First-principles data

We ran GAM on AlLu (Pm-3m) and found that its ΔE$_{f}$ is -0.28 eV per atom.
When ordered Ti$_{2}$Ge$_{0.5}$Si$_{0.5}$C (P-6m2) is calculated with PBEsol, the ΔE$_{f}$ is -0.90 eV per atom.
We ran r2SCAN on ordered AlAs$_{0.5}$Sb$_{0.5}$ (R3m) and found that its ΔE$_{f}$ is -0.40 eV per atom.
We ran LDA on AgY$_{6}$Zn (I4/mmm) and found that its ΔE$_{f}$ is -0.15 eV per atom.
When CaGaInLa (F-43m) is calculated with r2SCAN, the ΔE$_{f}$ is -0.57 eV per atom.
When Cr$_{2}$Tl (I4/mmm) is calculated with RPA@r2SCAN (remark: doubtful: it includes the strain energy of another functional's geometry), the ΔE$_{f}$ is 0.52 eV per atom.
When AlMgNi$_{2}$ (P4/mmm) is calculated with HSE06 (remark: doubtful: it includes the strain energy of another functional's geometry), the ΔE$_{f}$ is -0.46 eV per atom.
When Al$_{2}$CoMo (P4/mmm) is calculated with RPA@PBEsol (remark: not the ground state; doubtful: it includes the strain energy of another functional's geometry), the ΔE$_{f}$ is -0.18 eV per atom.